[MACE-MPA-0 (machine-learned potential)] tetragonal Ge2 Nd1 Rh2 (I4/mmm), (100) slab, 8.2 Å slab: E_surf = 1.33 J m⁻²
[LDA] hexagonal Pd2 Pt1 Zn3 Zr3 (P-62m), (10-10) slab, 6.2 Å slab: DOS within ~0.2 eV of E_F = 1.159 states/eV per atom
[GGA-PBEsol] orthorhombic In1 Pd4 Sb3 (Imm2), (010) slab, 16.8 Å slab: E_surf = 1.23 J m⁻²
[GGA-PBEsol] hexagonal Mn3Ge (P63/mmc): mean atomic volume = 11.5 Å^3/atom
[GGA-PBEsol] monoclinic Al1 In1 S2 (C2), (100) slab, 5.0 Å slab: ionization potential = 5.62 eV
[GGA-PBEsol] tetragonal Co3 Ga4 Mn1 (P4/mmm), (110) slab, 7.9 Å slab: electron work function = 4.85 eV
[r²SCAN] tetragonal Ti4 Zn1 (I4/mmm), neutral missing Ti atom (next to 8 Ti and 4 Zn), titanium-rich, 25 atoms/cell: defect formation enthalpy ΔH_f = 2.07 eV
[HSE06] hexagonal N2 V1 Y1 (P63/mmc), neutral Y-on-vanadium antisite defect, 32-atom supercell, referenced to the pure elements (remark: doubtful: it includes the strain energy of another functional's geometry): defect formation enthalpy ΔH_f = 0.45 eV